First-principles data

r2SCAN+rVV10 run on Hg3Cd4Te6I2(11-20) (P3m1) finished: E_surf = 0.25 J/m^2
r²SCAN run on MgNiH2 (P4/mmm) finished: ΔE_f = -0.20 eV atom⁻¹